Task: estimate the DFT-r2SCAN result for nitrogen substituting for oxygen in amorphous indium zinc oxide with In:Zn = 5:1 (at an O site originally bonded to Zn at 1.87 Å, Zn at 1.91 Å, In at 2.03 Å, Fermi level at the conduction band minimum, against ½N2 and ½O2) (remark: a learned potential made the glass; not checked against measurements, and a related check on crystals missed; a single hole may be bound too weakly; one site in one model).
Answer: formation energy (charge 0) 4.44 eV

Q: What does DFT-HSE06 give for Mg_i in ferroelectric orthorhombic HfO2 (remark: the carriers may be the host's own; a lower state may be missing; a further charge may be stable; this method missed its lab check)?
A: The highest stable charge is 2 e and the lowest stable charge is 0.00 e.